Simulation summary

(101) surface of α-cristobalite SiO2 with 4.9 Q³ silanols/nm², band of the wag of CH2 bonded to C and N (mixed with the umbrella of CH3 bonded to C; 4 modes per cell) at the reacting site after the step O-H* + Hf(NEt2)4 → O-Hf(NEt2)3* + HNEt2, supercell cross-section 1.6 nm² by r2SCAN+rVV10 (remark: not checked against measurements; the product may have lower forms) → infrared intensity (per cell, field normal to the surface) 19 km/mol